orthorhombic Ta2Nb3Ag intermetallic (Cmmm, no. 65) was studied in r²SCAN, where its electronic DOS in a window of about ±0.2 eV centered on the Fermi energy equals 1.011 states/eV per atom, its Voigt–Reuss–Hill shear modulus equals 50.93 GPa, its modulus of elasticity (Hill average) equals 139.4 GPa, its ν_VRH equals 0.368, its speed of sound (longitudinal, polycrystalline) equals 4.590 km/s and its speed of sound (shear waves, polycrystal) equals 2.095 km/s.
Within HSE06, orthorhombic TaMoRh8 intermetallic (Cmmm, no. 65) ((001) biaxial strain, ε = +1%) is found to have an electronic DOS in a window of about ±0.2 eV centered on the Fermi energy of 0.669 states/eV per atom, an energy difference ΔE with respect to the unstrained lattice of 3.345 meV per atom and a mean in-plane stress (negative in compression) of 3.778 GPa.
Within r²SCAN, tetragonal NbCo6Mo intermetallic (P4/mmm, no. 123) is found to have an electronic DOS in a window of about ±0.2 eV centered on the Fermi energy of 0.874 states/eV per atom, a spin polarization P close to the Fermi level of -53.61 % and a maximum local spin moment of 1.609 μB.
NbRuCu4 (F-43m) was studied in PBEsol, where its electronic DOS in a window of about ±0.2 eV centered on the Fermi energy equals 0.593 states/eV per atom, its Voigt–Reuss–Hill shear modulus equals 86.45 GPa, its modulus of elasticity (Hill average) equals 229.0 GPa, its elastic constant C11 equals 360.0 GPa, its elastic constant C12 equals 146.2 GPa and its elastic constant C44 equals 74.98 GPa.